crystal & symmetry & theory & formation energy [eV per atom] \\
\hline
monoclinic Rb2PuO2Cl4 & C2/m, #12 & r2SCAN+U & -2.3 \\